| crystal | case | functional | remark | result |
|---|---|---|---|---|
| low-cristobalite SiO<sub>2</sub>(101) carrying 4.9 single (Q³) SiOH groups per 100 Å² | reaction O-Zr(C5H5)(NMe2)(OH)* + H2O → O-Zr(C5H5)(OH)2* + HNMe2 (co-reactant's ligand exchange; following O-H* + ZrCp(NMe2)3 → O-Zr(C5H5)(NMe2)2* + HNMe2 and then O-Zr(C5H5)(NMe2)2* + H2O → O-Zr(C5H5)(NMe2)(OH)* + HNMe2; the grafted Zr is bonded to one O of the surface), computational cell spanning 1.63 nm^2 | HSE06-D3(BJ)//r2SCAN+rVV10 with a ωB97M-V cluster correction | r2SCAN+rVV10 missed its lab check on barriers | ΔE‡ relative to the adsorbed reactants 0.41 eV; E<sub>TS</sub> relative to the separated reactants -0.30 eV; reverse barrier from the adsorbed products 1.11 eV; effective activation barrier E<sub>eff</sub> (maximum height of any state above any preceding state, desorption included) 0.86 eV |
| Cl/Ge(100)-(2×1) with Cl-Ge-Ge-Cl dimers | etch step (*Ge)2(*GeCl)GeCl + HF(g) → (*Ge)2GeClF + *GeHCl (HF breaking the Ge-Ge dimer bond), lateral cell size: 1.28 nm² | HSE06-D3(BJ)//r2SCAN+rVV10 | r2SCAN+rVV10 missed its lab check on barriers | reaction barrier measured from the adsorbed initial state 1.63 eV; effective barrier (largest energy rise from an earlier to a later state along the pathway) 1.63 eV |
| β-Si3N4(0001) with 6.0 F and 6.0 NH per nm² | etch step (*N)SiF3 + COF2(g) → *N(COF) + SiF4(g) (COF2 breaking the last Si-N back bond; once the site has reacted with 2 HF), 1.50 nm² cell | HSE06-D3(BJ)//r2SCAN+rVV10 | r2SCAN+rVV10 missed its lab check on barriers | reaction barrier measured from the adsorbed initial state 2.87 eV; barrier height relative to the separated reactants 2.54 eV; reverse barrier from the adsorbed products 3.60 eV; ΔE<sub>overall</sub> (maximum of later-state minus earlier-state energy, incl. desorption) 2.87 eV |